Computed values

| crystal | system | theory | remark | result |
|---|---|---|---|---|
| β-Si$_3$N$_4$(0001) surface with 6.0 NH$_2$ and 6.0 NH groups per nm² | F atom (in F4H2MoN; bonded to Mo) of the adsorbed product of the step N-MoF5* + NH3 → N-MoF4(NH2)* + HF (earlier: MoF6 binds at N-H and loses F as HF), 0.67 nm⁻² coverage | r2SCAN ΔSCF on r2SCAN+rVV10 geometries | not checked against measurements; the product may have lower forms | initial-state part of BE(F 1s) − BE(1s of Mo-bonded F in MoF$_6$ gas) -5.09 eV |
| pristine ($\bar{1}$11) facet of m-HfO$_2$ | F atom (bonded to S; one of 5 alike) of intact adsorbed SF6, 0.76 nm⁻² coverage | r2SCAN ΔSCF on r2SCAN+rVV10 geometries | not checked against measurements | initial-state part of BE(F 1s) − BE(1s of S-bonded F in SF$_6$ gas) 0.78 eV |